DFT results

NaKSe₃ (space group Cmc2₁, #36) | r2SCAN+rVV10 shifted to the HSE06 gap | n_∞: 2.54 | high-frequency dielectric constant: 6.46 | refractive index at 589 nm: 2.88 | zero-frequency electronic birefringence Δn(0): 0.930 | optical birefringence at 589 nm: 1.312 | E_onset (direct absorption, α = 1/μm): 1.79 eV
ReTe₂ (space group P1̄, #2) | r2SCAN+rVV10 shifted to the HSE06 gap | n_∞: 3.73 | high-frequency dielectric constant: 13.9 | refractive index at 589 nm: 4.69 | zero-frequency electronic birefringence Δn(0): 0.659 | optical birefringence at 589 nm: 1.420 | E_onset (direct absorption, α = 1/μm): 1.29 eV
Mg2MnO4 (space group Cmmm) | r2SCAN+U shifted to the HSE06 gap | n_∞: 2.02 | high-frequency dielectric constant: 4.07 | refractive index at 589 nm: 2.09 | zero-frequency electronic birefringence Δn(0): 0.206 | optical birefringence at 589 nm: 0.240 | Abbe number: 19
SrCaMnTe3 (space group Cmcm) | r2SCAN+rVV10 shifted to the HSE06 gap | n_∞: 2.55 | high-frequency dielectric constant: 6.48 | refractive index at 589 nm: 2.81 | zero-frequency electronic birefringence Δn(0): 0.022 | optical birefringence at 589 nm: 0.074 | E_onset (direct absorption, α = 1/μm): 2.63 eV
Y₂Ba₃H₂O₅ (space group Imm2, #44) | r2SCAN shifted to the HSE06 gap | n_∞: 1.91 | high-frequency dielectric constant: 3.63 | refractive index at 589 nm: 1.95 | zero-frequency electronic birefringence Δn(0): 0.011 | optical birefringence at 589 nm: 0.013 | Abbe number: 30
IrCsO₄ (space group I4₁/a, #88) | r2SCAN shifted to the HSE06 gap | n_∞: 1.91 | high-frequency dielectric constant: 3.66 | refractive index at 589 nm: 2.04 | zero-frequency electronic birefringence Δn(0): 0.014 | optical birefringence at 589 nm: 0.033 | E_onset (direct absorption, α = 1/μm): 2.35 eV
AgSbCl₄ (space group C2/c, #15) | r2SCAN+rVV10 shifted to the HSE06 gap | n_∞: 2.15 | high-frequency dielectric constant: 4.60 | refractive index at 589 nm: 2.25 | zero-frequency electronic birefringence Δn(0): 0.279 | optical birefringence at 589 nm: 0.378 | Abbe number: 13
K3VTe4 (space group I-43m) | r2SCAN+rVV10 shifted to the HSE06 gap | n_∞: 2.65 | high-frequency dielectric constant: 7.04 | refractive index at 589 nm: 2.78 | E_onset (direct absorption, α = 1/μm): 1.30 eV | theoretical absorption onset energy minus bandgap: 0.00 eV | E_onset (direct absorption, α = 10/μm): 1.70 eV